At the r2SCAN meta-GGA level, monoclinic Mg2CdZnSeS3 [Cm] shows an average electronic part of the relative permittivity of 4.717 and a n_avg (long-wavelength limit, mean over directions) of 2.172.
According to DFT (PBEsol), monoclinic KNa2TlCl4 [P2/m] has an average electronic part of the relative permittivity of 3.020 and a n_avg (long-wavelength limit, mean over directions) of 1.738.
At the DFT (PBEsol) level, triclinic CsGeTeS2 [P1] (remark: doubtful) shows an average electronic part of the relative permittivity of 7.490 and a n_avg (long-wavelength limit, mean over directions) of 2.737.
At the r2SCAN+D3(BJ) level, rhombohedral LaYLuAlO6 [R3] shows an average electronic part of the relative permittivity of 4.200, a n_avg (long-wavelength limit, mean over directions) of 2.050 and a birefringence (ne − no) of -0.103.
At the DFT (PBEsol) level, Ba2MgS2BrCl [I4mm] shows an average electronic part of the relative permittivity of 4.302, a n_avg (long-wavelength limit, mean over directions) of 2.074 and a birefringence (ne − no) of -0.049.
At the r2SCAN meta-GGA level, AuAsO4 [C2/c] shows an average electronic part of the relative permittivity of 3.972 and a n_avg (long-wavelength limit, mean over directions) of 1.993.
At the DFT (PBEsol) level, Rb2ThPbS4 [P2/m] shows an average electronic part of the relative permittivity of 5.606 and a n_avg (long-wavelength limit, mean over directions) of 2.368.
According to r2SCAN meta-GGA, rhombohedral LaInO3 [R-3c] has an average electronic part of the relative permittivity of 4.495, a n_avg (long-wavelength limit, mean over directions) of 2.120 and a birefringence (ne − no) of -0.117.